DFT results

LDA run on In2Ag9Au (Cmmm, orthorhombic), at 3 GPa finished: N(E) within ~0.4 eV of EF = 0.284 states/eV per atom
MACE-MPA-0 (machine-learned potential) run on Ga2Co3Mn3 (R-3m, rhombohedral) finished: lowest zone-center optical phonon frequency (negative if imaginary) = 88.11 1/cm
PBE+D3(BJ) run on SnWS3Se (P3m1, trigonal) finished: density = 6.566 g cm⁻³, mean nearest-neighbor separation = 2.524 Å, a-axis length = 3.398 Å, cell parameter along the c axis = 12.08 Å, average of the 6 shortest interatomic distances from the Sn site = 2.557 Å
PBE run on AlGa2InO6 (Cm, monoclinic), +1% biaxial strain in the (010) plane (remark: doubtful) finished: hole effective mass (harmonic mean over directions) = 4.648 m_0